Calculated properties

gas-phase formation of W(OOH)Cl4 and HCl from WCl5 and H2O2 by protonolysis by transition-state theory with Eckart tunneling on ωB97M-V//ωB97X-D3(BJ) (remark: this method missed its lab check on rates; strong spin-orbit coupling is left out) => log10 of the per-collision reaction probability at 100 °C in the high-pressure limit -6.7, log10 of the per-collision reaction probability at 200 °C in the high-pressure limit -6.3, log10 of the per-collision reaction probability at 300 °C in the high-pressure limit -6.0, log10 of the per-collision reaction probability at 400 °C in the high-pressure limit -5.8
the gas-phase oxidative addition Mo(C6H6)(CO)2 + CH3CH2I → Mo(C2H5)(C6H6)I(CO)2 by transition-state theory with Eckart tunneling on ωB97M-V//ωB97X-D3(BJ) (remark: this method missed its lab check on rates; may be far slower at low pressure; backside and radical paths weren't searched) => log10 of the per-collision reaction probability at 100 °C in the high-pressure limit -10.2, log10 of the per-collision reaction probability at 200 °C in the high-pressure limit -9.4, log10 of the per-collision reaction probability at 300 °C in the high-pressure limit -8.8, log10 of the per-collision reaction probability at 400 °C in the high-pressure limit -8.3
gas-phase addition pathway from OsO4 + N2H4 to OsO3(NH2NH)(OH) by transition-state theory with Eckart tunneling on ωB97M-V//ωB97X-D3(BJ) (remark: not checked against measurements; part of the path wasn't followed, so the barrier may be higher; may be far slower at low pressure) => log10 of the per-collision reaction probability at 100 °C in the high-pressure limit -19.3, log10 of the per-collision reaction probability at 200 °C in the high-pressure limit -16.2, log10 of the per-collision reaction probability at 300 °C in the high-pressure limit -14.1, log10 of the per-collision reaction probability at 400 °C in the high-pressure limit -12.7
gas-phase proton-transfer ligand exchange between WOF4 and (CH3)2NNH2 forming WO(CH3N(CH3)NH)F3 + HF by transition-state theory with Eckart tunneling on ωB97M-V//ωB97X-D3(BJ) (remark: this method missed its lab check on rates; overstated, as the saddle lies below the reactants) => log10 of the per-collision reaction probability at 100 °C in the high-pressure limit -4.6, log10 of the per-collision reaction probability at 200 °C in the high-pressure limit -5.0, log10 of the per-collision reaction probability at 300 °C in the high-pressure limit -5.2, log10 of the per-collision reaction probability at 400 °C in the high-pressure limit -5.3
gas-phase formation of W(OH)3Cl2 and HCl from W(OH)2Cl3 and H2O by protonolysis by transition-state theory with Eckart tunneling on ωB97M-V//ωB97X-D3(BJ) (remark: this method missed its lab check on rates; strong spin-orbit coupling is left out) => log10 of the per-collision reaction probability at 100 °C in the high-pressure limit -6.0, log10 of the per-collision reaction probability at 200 °C in the high-pressure limit -5.7, log10 of the per-collision reaction probability at 300 °C in the high-pressure limit -5.5, log10 of the per-collision reaction probability at 400 °C in the high-pressure limit -5.4
gas-phase abstraction Rh(C2H4)2(acac) + NH2 → Rh(CH3C(O)CHC(CH2)O)(C2H4)2 + NH3, acac: acetylacetonate by transition-state theory with Eckart tunneling on ωB97M-V//ωB97X-D3(BJ) (remark: not checked against measurements) => log10 of the per-collision reaction probability at 100 °C in the high-pressure limit -7.2, log10 of the per-collision reaction probability at 200 °C in the high-pressure limit -6.6, log10 of the per-collision reaction probability at 300 °C in the high-pressure limit -6.2, log10 of the per-collision reaction probability at 400 °C in the high-pressure limit -5.9
gas-phase formation of SiI4 and HBr from SiBrI3 and HI by protonolysis by transition-state theory with Eckart tunneling on ωB97M-V//ωB97X-D3(BJ) (remark: this method missed its lab check on rates) => log10 of the per-collision reaction probability at 100 °C in the high-pressure limit -29.2, log10 of the per-collision reaction probability at 200 °C in the high-pressure limit -23.9, log10 of the per-collision reaction probability at 300 °C in the high-pressure limit -20.4, log10 of the per-collision reaction probability at 400 °C in the high-pressure limit -17.9
gas-phase reaction CH3CH2OH + SiCl(OSiH3)3 → HCl + Si(OSiH3)3(OCH2CH3), second reactant: a molecular model of a chloride; surface modeled: silica by transition-state theory with Eckart tunneling on ωB97M-V//ωB97X-D3(BJ) (remark: not checked against measurements) => log10 of the per-collision reaction probability at 100 °C in the high-pressure limit -13.8, log10 of the per-collision reaction probability at 200 °C in the high-pressure limit -12.4, log10 of the per-collision reaction probability at 300 °C in the high-pressure limit -11.4, log10 of the per-collision reaction probability at 400 °C in the high-pressure limit -10.7
gas-phase reaction between IrCl(CO)3 and CH3 yielding Ir(CO)3 and CH3Cl by abstraction by transition-state theory with Eckart tunneling on ωB97M-V//ωB97X-D3(BJ) (remark: not checked against measurements; strong spin-orbit coupling is left out) => log10 of the per-collision reaction probability at 100 °C in the high-pressure limit -14.5, log10 of the per-collision reaction probability at 200 °C in the high-pressure limit -12.1, log10 of the per-collision reaction probability at 300 °C in the high-pressure limit -10.6, log10 of the per-collision reaction probability at 400 °C in the high-pressure limit -9.5
homogeneous gas reaction in which AlH2(C2H5) and SiH4 swap ligands to yield AlH3 and SiH3CH2CH3 by transition-state theory with Eckart tunneling on ωB97M-V//ωB97X-D3(BJ) (remark: not checked against measurements) => log10 of the per-collision reaction probability at 100 °C in the high-pressure limit -17.5, log10 of the per-collision reaction probability at 200 °C in the high-pressure limit -14.8, log10 of the per-collision reaction probability at 300 °C in the high-pressure limit -13.0, log10 of the per-collision reaction probability at 400 °C in the high-pressure limit -11.7
gas-phase abstraction Si(CH3)3(N(CH3)2) + NH2 → Si(CH2)(CH3)2(N(CH3)2) + NH3 by transition-state theory with Eckart tunneling on ωB97M-V//ωB97X-D3(BJ) => log10 of the per-collision reaction probability at 100 °C in the high-pressure limit -8.1, log10 of the per-collision reaction probability at 200 °C in the high-pressure limit -7.5, log10 of the per-collision reaction probability at 300 °C in the high-pressure limit -7.0, log10 of the per-collision reaction probability at 400 °C in the high-pressure limit -6.7
the gas-phase protolysis Pt(MeCp)(CH3)3 + CH3CH2OH → Pt(CH3CH2O)(MeCp)(CH3)2 + CH4 by transition-state theory with Eckart tunneling on ωB97M-V//ωB97X-D3(BJ) (remark: this method missed its lab check on rates) => log10 of the per-collision reaction probability at 100 °C in the high-pressure limit -30.4, log10 of the per-collision reaction probability at 200 °C in the high-pressure limit -25.3, log10 of the per-collision reaction probability at 300 °C in the high-pressure limit -21.9, log10 of the per-collision reaction probability at 400 °C in the high-pressure limit -19.5
Cu(acac)2 + Al(C2H5)3 → Cu(C2H5)(acac) + Al(C2H5)2(acac) (ligand exchange, gas phase), acac: acetylacetonate by transition-state theory with Eckart tunneling on ωB97M-V//ωB97X-D3(BJ) (remark: not checked against measurements; a far lower saddle may exist; overstated, as the saddle lies below the reactants) => log10 of the per-collision reaction probability at 100 °C in the high-pressure limit -5.0, log10 of the per-collision reaction probability at 200 °C in the high-pressure limit -5.5, log10 of the per-collision reaction probability at 300 °C in the high-pressure limit -5.8, log10 of the per-collision reaction probability at 400 °C in the high-pressure limit -6.0
gas-phase ligand exchange Ir(acac)(cod) + TiCl4 → Ir(cod)Cl + Ti(acac)Cl3, acac: acetylacetonate, cod: 1,5-cyclooctadiene by transition-state theory with Eckart tunneling on ωB97M-V//ωB97X-D3(BJ) (remark: not checked against measurements; overstated, as the saddle lies below the reactants) => log10 of the per-collision reaction probability at 100 °C in the high-pressure limit -6.1, log10 of the per-collision reaction probability at 200 °C in the high-pressure limit -6.2, log10 of the per-collision reaction probability at 300 °C in the high-pressure limit -6.2, log10 of the per-collision reaction probability at 400 °C in the high-pressure limit -6.2
gas-phase insertion reaction of SiHCl with SiCl(CH3)3 giving CH3Si(CH3)2SiHCl2 by transition-state theory with Eckart tunneling on ωB97M-V//ωB97X-D3(BJ) (remark: this method missed its lab check on rates; may be far slower at low pressure) => log10 of the per-collision reaction probability at 100 °C in the high-pressure limit -8.4, log10 of the per-collision reaction probability at 200 °C in the high-pressure limit -7.8, log10 of the per-collision reaction probability at 300 °C in the high-pressure limit -7.4, log10 of the per-collision reaction probability at 400 °C in the high-pressure limit -7.1
homogeneous gas reaction in which MoO2(CH3)Cl and Al(CH3)3 swap ligands to yield MoO2(CH3)2 and Al(CH3)2Cl by transition-state theory with Eckart tunneling on ωB97M-V//ωB97X-D3(BJ) (remark: not checked against measurements; part of the path wasn't followed, so the barrier may be higher; overstated, as the saddle lies below the reactants) => log10 of the per-collision reaction probability at 100 °C in the high-pressure limit -0.2, log10 of the per-collision reaction probability at 200 °C in the high-pressure limit -1.1, log10 of the per-collision reaction probability at 300 °C in the high-pressure limit -1.9, log10 of the per-collision reaction probability at 400 °C in the high-pressure limit -2.4
gas-phase abstraction Sc(Me-amd)Cp2 + H → Sc(CH3NC(CH2)NCH3)Cp2 + H2, Me-amd: N,N'-dimethylacetamidinate by transition-state theory with Eckart tunneling on ωB97M-V//ωB97X-D3(BJ) (remark: not checked against measurements) => log10 of the per-collision reaction probability at 100 °C in the high-pressure limit -6.9, log10 of the per-collision reaction probability at 200 °C in the high-pressure limit -6.1, log10 of the per-collision reaction probability at 300 °C in the high-pressure limit -5.5, log10 of the per-collision reaction probability at 400 °C in the high-pressure limit -5.1
the gas-phase ligand exchange Mo(N(CH3)2)4 + Al(CH3)3 → Mo(N(CH3)2)3(CH3) + Al(N(CH3)2)(CH3)2 by transition-state theory with Eckart tunneling on ωB97M-V//ωB97X-D3(BJ) (remark: not checked against measurements; overstated, as the saddle lies below the reactants) => log10 of the per-collision reaction probability at 100 °C in the high-pressure limit -5.8, log10 of the per-collision reaction probability at 200 °C in the high-pressure limit -5.7, log10 of the per-collision reaction probability at 300 °C in the high-pressure limit -5.6, log10 of the per-collision reaction probability at 400 °C in the high-pressure limit -5.5
the gas-phase addition Mo((CH3)3CN)2Cl2 + SiH2Cl2 → Mo(SiH2ClNC(CH3)3)((CH3)3CN)Cl3 by transition-state theory with Eckart tunneling on ωB97M-V//ωB97X-D3(BJ) (remark: not checked against measurements; part of the path wasn't followed, so the barrier may be higher; may be far slower at low pressure) => log10 of the per-collision reaction probability at 100 °C in the high-pressure limit -16.3, log10 of the per-collision reaction probability at 200 °C in the high-pressure limit -14.4, log10 of the per-collision reaction probability at 300 °C in the high-pressure limit -13.1, log10 of the per-collision reaction probability at 400 °C in the high-pressure limit -12.2
homogeneous gas reaction in which IrCl3 oxidatively adds H2O to afford IrH(OH)Cl3 by transition-state theory with Eckart tunneling on ωB97M-V//ωB97X-D3(BJ) (remark: this method missed its lab check on rates; may be far slower at low pressure; the pair may be trapped as a complex; strong spin-orbit coupling is left out) => log10 of the per-collision reaction probability at 100 °C in the high-pressure limit -13.6, log10 of the per-collision reaction probability at 200 °C in the high-pressure limit -11.7, log10 of the per-collision reaction probability at 300 °C in the high-pressure limit -10.4, log10 of the per-collision reaction probability at 400 °C in the high-pressure limit -9.5
the gas-phase ligand exchange Ti(N(CH3)2)3Cp + Al(CH3)3 → Ti(N(CH3)2)2(CH3)Cp + Al(N(CH3)2)(CH3)2 by transition-state theory with Eckart tunneling on ωB97M-V//ωB97X-D3(BJ) (remark: not checked against measurements; overstated, as the saddle lies below the reactants) => log10 of the per-collision reaction probability at 100 °C in the high-pressure limit -8.7, log10 of the per-collision reaction probability at 200 °C in the high-pressure limit -8.6, log10 of the per-collision reaction probability at 300 °C in the high-pressure limit -8.5, log10 of the per-collision reaction probability at 400 °C in the high-pressure limit -8.4